- Cu2Ru3TaTi4 [Cm], neutral antisite Ti on the Ru sublattice (Ti_Ru) (next to 3 Ta and 5 Ti), 30 atoms per supercell: DFT-r2SCAN D(E) averaged from about 0.4 eV below to about 0.4 eV above EF 0.753 states/eV per atom
- Ba4Ca2Sr [R-3m]: DFT-HSE06 elastic stiffness constant C33 27.81 GPa, elastic stiffness constant C44 5.63 GPa, νH 0.237
- PtTe(101) [P42/mmc], 10.2-Å-thick slab: DFT-HSE06 theoretical Eg (direct) 0.876 eV
- V4ZnAlC2 [P-6m2], (11-20) surface, 4.3 Å film: DFT-r2SCAN D(E) averaged from about 0.2 eV below to about 0.2 eV above EF 0.542 states/eV per atom